[MACE-MPA-0 (machine-learned potential)] Ag2 Li1 O6 Sc3 (space group #12): formation energy = -2.58 eV atom⁻¹